First-principles data

NH$_{3}$-promoted Si–N hydrolysis of the silicon nitride model cluster Si(NHSiH$_{3}$)F$_{2}$-NHSiH$_{3}$ in water, extra explicit waters: 3, etchant: 1 M, mechanism: associative, path: alternative to the lowest found | r²SCAN-D4/SMD//B3LYP-D4 (remark: this method missed its lab check; ωB97M-V's Si-N barriers are far below those from measured etch rates) | effective activation Gibbs energy at 25 °C (maximum rise above the lowest preceding minimum, reactants included): 34.5 kJ/mol
silicon nitride wet-etch step in which aqueous H3O⁺ breaks the Si-N bond of the model cluster SiF3-NHSi(OH)3 by acid hydrolysis, 3 added explicit waters, c(etchant) = 1 mol/L, along the associative path | PBE0-D3(BJ)/SMD//B3LYP-D4 (remark: this method missed its lab check; ωB97M-V's Si-N barriers are far below those from measured etch rates) | effective activation Gibbs energy at 25 °C (maximum rise above the lowest preceding minimum, reactants included): 53.5 kJ/mol | decadic logarithm of the Eyring–Polanyi rate per bond in s⁻¹ at 25 °C with etchant at 1 mol dm⁻³: 3.4
breaking of the Zr-O bond by HCl(aq) in zirconium silicate modeled as the cluster ZrF$_{3}$-OSi(OH)$_{3}$, pathway via initial coordination of the entering group to the metal, an alternative to the lowest one located, 3 additional explicit waters, preassembled etchant at 1 mol/L | PBE0-D3(BJ)/SMD//B3LYP-D4 (remark: this method missed its lab check; the metal has fewer neighbors than in many solids, so may react far more easily than its film; the metal may hold too few waters; ωB97M-V's barriers on metals are below measured ones; forms with a further bridge, which can be much lower, were left out) | effective activation Gibbs energy at 25 °C (maximum rise above the lowest preceding minimum, reactants included): 46.1 kJ/mol
reaction in which H$_{2}$O$_{2}$ oxidizes the Si-Si bond of the silicon model cluster SiF$_{3}$-SiH$_{2}$F in water, explicit solvation by 3 extra H2O, etchant conc. 1 M, nonconcerted oxidation, alternate mechanism to the lowest found | ωB97M-V/C-PCM//B3LYP-D4 (remark: this method missed its lab check) | effective activation Gibbs energy at 25 °C (maximum rise above the lowest preceding minimum, reactants included): 52.2 kJ/mol
aqueous cleavage of the Ge-Si bond of Ge(OH)-Si at a corner of a ten-atom cage cut from silicon and capped with H, as on a (111) face, with Si elsewhere (a cluster model of SiGe) by water, +3 explicit H2O, pure H2O, direct, no adduct | LC-ωPBE-D3(BJ)/SMD//B3LYP-D4 (remark: this method missed its lab check; ωB97M-V's barriers for Ge and SiGe are far above those from measured etch rates) | effective activation Gibbs energy at 25 °C (maximum rise above the lowest preceding minimum, reactants included): 165.3 kJ/mol | log10(k$_{Eyring}$/s⁻¹) per bond at 25 °C in pure water: -16.2
the aqueous cleavage of the Si-O bond of Si(OSiH3)F2-OSiH3 (a cluster model of SiO2) by HF2⁻, 2 further explicit waters, etchant at 1 mol/L, an alternative to the lowest path found, associative path | LC-ωPBE-D3(BJ)/SMD//B3LYP-D4 (remark: this method missed its lab check) | effective activation Gibbs energy at 25 °C (maximum rise above the lowest preceding minimum, reactants included): 37.8 kJ/mol
aqueous Al–P oxidation reaction between H$_{2}$O$_{2}$ and the Al(OH)$_{2}$(H$_{2}$O)–PH$_{2}$ molecular cluster model of AlP, 1 M etchant, +3 explicit H2O, multi-step oxidation | DLPNO-CCSD(T)/CBS//B3LYP-D4 plus ωB97M-V/SMD solvation (remark: this method missed its lab check; B3LYP-D4 and ωB97M-V disagree, so the saddle may be misplaced; the metal has fewer neighbors than in many solids, so may react far more easily than its film; the metal may hold too few waters; ωB97M-V's barriers on metals are below measured ones) | effective activation Gibbs energy at 25 °C (maximum rise above the lowest preceding minimum, reactants included): 60.3 kJ/mol | decadic logarithm of the Eyring–Polanyi rate per bond in s⁻¹ at 25 °C with etchant at 1 mol dm⁻³: 2.2
breaking of the Al-N bond in a cluster model of AlN, Al(NH$_{2}$)$_{2}$(NH$_{3}$)-NHAl(NH$_{2}$)$_{2}$(NH$_{3}$), on reaction with HCl in the aqueous phase, with 3 extra waters treated explicitly, 1 mol L⁻¹ preassembled etchant, direct pathway involving no adduct | PBE0-D3(BJ)/SMD//B3LYP-D4 (remark: this method missed its lab check; the metal has fewer neighbors than in many solids, so may react far more easily than its film; the metal may hold too few waters; ωB97M-V's barriers on metals are below measured ones; forms with a further bridge, which can be much lower, were left out) | effective activation Gibbs energy at 25 °C (maximum rise above the lowest preceding minimum, reactants included): 107.2 kJ/mol | log10(k$_{Eyring}$/s⁻¹) per bond at 25 °C with 1 mol/L pre-associated etchant: -6.0
aqueous cleavage of the Ge-Ge bond of Ge(OH)-Ge at a corner of a ten-atom germanium cage capped with H, as on a (111) face (a cluster model of germanium), by OH⁻, 3 extra explicit H2O, [etchant] = 1 M, direct route, no adduct | LC-ωPBE-D3(BJ)/SMD//B3LYP-D4 (remark: this method missed its lab check; ωB97M-V's barriers for Ge and SiGe are far above those from measured etch rates) | effective activation Gibbs energy at 25 °C (maximum rise above the lowest preceding minimum, reactants included): 106.0 kJ/mol | decadic logarithm of the Eyring–Polanyi rate per bond in s⁻¹ at 25 °C with etchant at 1 mol dm⁻³: -5.8
the aqueous cleavage of the Ge-Si bond of GeH(SiH3)2-SiH3 (a cluster model of SiGe) by HF with H3O⁺, 3 further explicit waters, etchant at 1 mol/L, its parts already together, dissociative path | ωB97M-V/SMD//B3LYP-D4 (remark: this method missed its lab check; ωB97M-V's barriers for Ge and SiGe are far above those from measured etch rates) | effective activation Gibbs energy at 25 °C (maximum rise above the lowest preceding minimum, reactants included): 188.2 kJ/mol | log10(k$_{Eyring}$/s⁻¹) per bond at 25 °C with 1 mol/L pre-associated etchant: -20.2
aqueous cleavage of the Ge-O bond of GeH2(GeH3)-OH (a cluster model of germanium) by water, 3 additional explicit water molecules, pure water, associative mechanism | ωB97M-V/SMD//B3LYP-D4 (remark: this method missed its lab check) | effective activation Gibbs energy at 25 °C (maximum rise above the lowest preceding minimum, reactants included): 101.8 kJ/mol | log10(k$_{Eyring}$/s⁻¹) per bond at 25 °C in pure water: -5.0
In-O bond breaking by H2O in the water-solvated InF$_{2}$(H$_{2}$O)-OIn(OH)$_{2}$(H$_{2}$O) cluster model of In$_{2}$O$_{3}$, hydrolysis in pure water, 3 additional explicit water molecules | LC-ωPBE-D3(BJ)/SMD//B3LYP-D4 (remark: this method missed its lab check; the metal has fewer neighbors than in many solids, so may react far more easily than its film; the metal may hold too few waters; ωB97M-V's barriers on metals are below measured ones; forms with a further bridge, which can be much lower, were left out) | effective activation Gibbs energy at 25 °C (maximum rise above the lowest preceding minimum, reactants included): 41.8 kJ/mol | log10(k$_{Eyring}$/s⁻¹) per bond at 25 °C in pure water: 5.5
breaking of the Hf-O bond by H$_{3}$PO$_{4}$(aq) in hafnium silicate modeled as the cluster HfF$_{3}$-OSi(OH)$_{3}$, pathway with the entering group first bound to the metal, at 1 M etchant with 3 more explicit waters | r²SCAN-D4/SMD//B3LYP-D4 (remark: this method missed its lab check; the metal has fewer neighbors than in many solids, so may react far more easily than its film; the metal may hold too few waters; ωB97M-V's barriers on metals are below measured ones; forms with a further bridge, which can be much lower, were left out) | effective activation Gibbs energy at 25 °C (maximum rise above the lowest preceding minimum, reactants included): 40.3 kJ/mol | decadic logarithm of the Eyring–Polanyi rate per bond in s⁻¹ at 25 °C with etchant at 1 mol dm⁻³: 5.7
HF-promoted Si–N hydrolysis of the silicon nitride model cluster Si(OH)$_{3}$-NHSiH$_{3}$ in water, 1 M etchant, 3 more waters treated explicitly, associative channel | ωB97M-V/C-PCM//B3LYP-D4 (remark: this method missed its lab check; another of the molecules may react from a side branch more easily; ωB97M-V's Si-N barriers are far below those from measured etch rates) | effective activation Gibbs energy at 25 °C (maximum rise above the lowest preceding minimum, reactants included): 49.5 kJ/mol | decadic logarithm of the Eyring–Polanyi rate per bond in s⁻¹ at 25 °C with etchant at 1 mol dm⁻³: 4.1
aqueous Zn–Te oxidation reaction between Br$_{2}$ and the Zn(OH)(H$_{2}$O)$_{2}$–TeH molecular cluster model of ZnTe, 1 M etchant, +3 explicit H2O, multi-step oxidation | PBE0-D3(BJ)/SMD//B3LYP-D4 (remark: this method missed its lab check; the metal has fewer neighbors than in many solids, so may react far more easily than its film; the metal may hold too few waters; ωB97M-V's barriers on metals are below measured ones) | effective activation Gibbs energy at 25 °C (maximum rise above the lowest preceding minimum, reactants included): 24.3 kJ/mol | decadic logarithm of the Eyring–Polanyi rate per bond in s⁻¹ at 25 °C with etchant at 1 mol dm⁻³: 8.5
aqueous Si–Ge oxidation reaction between H$_{2}$SO$_{5}$ and the Si(GeH$_{3}$)(OH)$_{2}$–GeH$_{3}$ molecular cluster model of SiGe, 3 extra waters included explicitly, relative to the preassociated etchant at 1 M, multistep oxidation path | ωB97M-V/C-PCM//B3LYP-D4 (remark: this method missed its lab check; ωB97M-V's barriers for Ge and SiGe are far above those from measured etch rates) | effective activation Gibbs energy at 25 °C (maximum rise above the lowest preceding minimum, reactants included): 79.8 kJ/mol | log10(k$_{Eyring}$/s⁻¹) per bond at 25 °C with 1 mol/L pre-associated etchant: -1.2
aqueous cleavage of the Si-O bond of Si(OH)3-OSO2OH (a cluster model of SiO2 in sulfuric acid) by H2PO4⁻, 1 M etchant, 3 more waters treated explicitly, associative channel | ωB97M-V/SMD//B3LYP-D4 (remark: this method missed its lab check) | effective activation Gibbs energy at 25 °C (maximum rise above the lowest preceding minimum, reactants included): 27.2 kJ/mol | decadic logarithm of the Eyring–Polanyi rate per bond in s⁻¹ at 25 °C with etchant at 1 mol dm⁻³: 8.0
aqueous cleavage of the Si-Si bond of SiH(NH2)2-SiH3 (a cluster model of silicon-rich nitride) by F⁻, 1 M etchant, 3 more waters treated explicitly, associative channel | DLPNO-CCSD(T)/CBS//B3LYP-D4 plus ωB97M-V/SMD solvation (remark: this method missed its lab check) | effective activation Gibbs energy at 25 °C (maximum rise above the lowest preceding minimum, reactants included): 66.5 kJ/mol | decadic logarithm of the Eyring–Polanyi rate per bond in s⁻¹ at 25 °C with etchant at 1 mol dm⁻³: 1.1
the aqueous cleavage of the Ge-O bond of Ge(OH)3-OGe(OH)3 (a cluster model of GeO2) by oxalic acid, 3 further explicit waters, etchant at 1 mol/L, associative path | ωB97M-V/SMD//B3LYP-D4 (remark: this method missed its lab check) | effective activation Gibbs energy at 25 °C (maximum rise above the lowest preceding minimum, reactants included): 54.0 kJ/mol | decadic logarithm of the Eyring–Polanyi rate per bond in s⁻¹ at 25 °C with etchant at 1 mol dm⁻³: 3.3 | log10 of the dilute-limit bimolecular TST rate constant per bond in M⁻¹ s⁻¹ at 25 °C: 3.3
wet-etch step in which aqueous F⁻ breaks the Si-O bond of the SiO$_{2}$ cluster model Si(OH)$_{2}$F-OSi(OH)$_{3}$, 1 M etchant, 4 more waters treated explicitly, associative channel | PBE0-D3(BJ)/SMD//B3LYP-D4 (remark: this method missed its lab check) | effective activation Gibbs energy at 25 °C (maximum rise above the lowest preceding minimum, reactants included): 65.7 kJ/mol | decadic logarithm of the Eyring–Polanyi rate per bond in s⁻¹ at 25 °C with etchant at 1 mol dm⁻³: 1.3
aqueous Si-Ge scission with NH$_{2}$O⁻ as the etching species (SiH(GeH$_{3}$)(OH)-GeH$_{3}$ cluster for SiGe), 1 M etchant, 3 more waters treated explicitly, associative channel | LC-ωPBE-D3(BJ)/SMD//B3LYP-D4 (remark: this method missed its lab check; ωB97M-V's barriers for Ge and SiGe are far above those from measured etch rates) | effective activation Gibbs energy at 25 °C (maximum rise above the lowest preceding minimum, reactants included): 40.3 kJ/mol | decadic logarithm of the Eyring–Polanyi rate per bond in s⁻¹ at 25 °C with etchant at 1 mol dm⁻³: 5.7
H$_{3}$O⁺-assisted hydrolysis of Si(OH)$_{3}$–OSi(OH)$_{3}$ (a cluster mimicking SiO$_{2}$) at the Si–O bond in water, extra explicit waters: 6, etchant: 1 M, mechanism: associative, path: alternative to the lowest found | ωB97M-V/SMD//B3LYP-D4 (remark: this method missed its lab check; probably too high, as the hydronium must stay beside the bond) | effective activation Gibbs energy at 25 °C (maximum rise above the lowest preceding minimum, reactants included): 84.7 kJ/mol
the aqueous cleavage of the Si-O bond of Si(CH3)(OH)2-OSiH3 (a cluster model of a low-k organosilicate) by F⁻, no further explicit waters, etchant at 1 mol/L, associative path | ωB97M-V/C-PCM//B3LYP-D4 (remark: this method missed its lab check; with so few waters the barrier may be far off) | effective activation Gibbs energy at 25 °C (maximum rise above the lowest preceding minimum, reactants included): 36.6 kJ/mol | decadic logarithm of the Eyring–Polanyi rate per bond in s⁻¹ at 25 °C with etchant at 1 mol dm⁻³: 6.4
the aqueous cleavage of the Si-N bond of Si(CH3)2(NH2)-NHSiH3 (a cluster model of SiCN) by two HF, 3 further explicit waters, etchant at 1 mol/L, its parts already together, associative path | LC-ωPBE-D3(BJ)/SMD//B3LYP-D4 (remark: this method missed its lab check; ωB97M-V's Si-N barriers are far below those from measured etch rates) | effective activation Gibbs energy at 25 °C (maximum rise above the lowest preceding minimum, reactants included): 35.1 kJ/mol | log10(k$_{Eyring}$/s⁻¹) per bond at 25 °C with 1 mol/L pre-associated etchant: 6.6
Si(SiH$_{3}$)$_{3}$-Br + OH⁻ (Si-Br cleavage in water, cluster model of halogen-etched Si), 3 extra explicit H2O, [etchant] = 1 M, direct route, no adduct | LC-ωPBE-D3(BJ)/SMD//B3LYP-D4 (remark: this method missed its lab check; rough, as its top isn't a saddle) | effective activation Gibbs energy at 25 °C (maximum rise above the lowest preceding minimum, reactants included): 34.2 kJ/mol | decadic logarithm of the Eyring–Polanyi rate per bond in s⁻¹ at 25 °C with etchant at 1 mol dm⁻³: 6.8
breaking of the Ga-N bond in a cluster model of GaN, GaCl$_{2}$(H$_{2}$O)-NHGa(OH)$_{2}$(H$_{2}$O), on reaction with H$_{3}$PO$_{4}$ in the aqueous phase, pathway with the entering group first bound to the metal, at 1 M etchant with 3 more explicit waters | r²SCAN-D4/SMD//B3LYP-D4 (remark: this method missed its lab check; the metal has fewer neighbors than in many solids, so may react far more easily than its film; the metal may hold too few waters; ωB97M-V's barriers on metals are below measured ones; forms with a further bridge, which can be much lower, were left out) | effective activation Gibbs energy at 25 °C (maximum rise above the lowest preceding minimum, reactants included): 59.3 kJ/mol | decadic logarithm of the Eyring–Polanyi rate per bond in s⁻¹ at 25 °C with etchant at 1 mol dm⁻³: 2.4
cleavage of the Si–Si bond in the Si cluster model SiH(SiH$_{3}$)$_{2}$-SiH$_{3}$ by HF in water, 2 extra explicit H2O, [etchant] = 1 M, direct route, no adduct | ωB97M-V/C-PCM//B3LYP-D4 (remark: this method missed its lab check) | effective activation Gibbs energy at 25 °C (maximum rise above the lowest preceding minimum, reactants included): 151.4 kJ/mol | decadic logarithm of the Eyring–Polanyi rate per bond in s⁻¹ at 25 °C with etchant at 1 mol dm⁻³: -13.7
aqueous oxidation of the Si-H bond of SiH2(CH3)-H (a cluster model of hydrogen-rich SiC or SiCO) by HO2⁻, 1 M etchant, +3 explicit H2O, multi-step oxidation | LC-ωPBE-D3(BJ)/SMD//B3LYP-D4 (remark: this method missed its lab check) | effective activation Gibbs energy at 25 °C (maximum rise above the lowest preceding minimum, reactants included): 108.7 kJ/mol | decadic logarithm of the Eyring–Polanyi rate per bond in s⁻¹ at 25 °C with etchant at 1 mol dm⁻³: -6.3
the aqueous cleavage of the Si-O bond of Si(OH)2-O in the ring Si(OH)2O(SiH2O) (a cluster model of strained SiO2) by HF with H3O⁺, 3 further explicit waters, etchant at 1 mol/L, its parts already together, an alternative to the lowest path found, associative path | ωB97M-V/C-PCM//B3LYP-D4 (remark: this method missed its lab check) | effective activation Gibbs energy at 25 °C (maximum rise above the lowest preceding minimum, reactants included): 33.8 kJ/mol
oxidation of Si(OSiH$_{3}$)$_{2}$(SiH$_{3}$)-H at its Si-H bond by the ClO⁻ anion in aqueous solution (Si native oxide cluster model), 1 M etchant, +3 explicit H2O, multi-step oxidation | ωB97M-V/C-PCM//B3LYP-D4 (remark: this method missed its lab check; only the oxidant's O transfer was searched, and its Cl transfer may be much faster) | effective activation Gibbs energy at 25 °C (maximum rise above the lowest preceding minimum, reactants included): 65.5 kJ/mol | decadic logarithm of the Eyring–Polanyi rate per bond in s⁻¹ at 25 °C with etchant at 1 mol dm⁻³: 1.3
cleavage of the Si–Si bond in the Si cluster model Si(SiH$_{3}$)(OH)$_{2}$-SiH$_{3}$ by HF in water, 1 explicit waters beyond the reactants, c(etchant) = 1 mol/L, associative | ωB97M-V/C-PCM//B3LYP-D4 (remark: this method missed its lab check) | effective activation Gibbs energy at 25 °C (maximum rise above the lowest preceding minimum, reactants included): 102.6 kJ/mol | decadic logarithm of the Eyring–Polanyi rate per bond in s⁻¹ at 25 °C with etchant at 1 mol dm⁻³: -5.2
Si–N bond cleavage in Si(NH$_{2}$)(OH)$_{2}$-NH$_{2}$ (a silicon nitride cluster model) by HF$_{2}$⁻ with NH$_{4}$⁺ in aqueous solution, explicit solvation by 3 extra waters, 1 molar etchant in preassociated form, associative channel | r²SCAN-D4/SMD//B3LYP-D4 (remark: this method missed its lab check; ωB97M-V's Si-N barriers are far below those from measured etch rates) | effective activation Gibbs energy at 25 °C (maximum rise above the lowest preceding minimum, reactants included): 22.4 kJ/mol | log10(k$_{Eyring}$/s⁻¹) per bond at 25 °C with 1 mol/L pre-associated etchant: 8.9